Simulation summary

Task: estimate the DFT-r2SCAN result for Ag4AlGa3Se4Te4 [No. 5] (remark: doubtful: it includes the strain energy of another functional's geometry).
Answer: mixing enthalpy with respect to I212121 AgAlSeTe and I212121 AgGaSeTe 0.582 meV/atom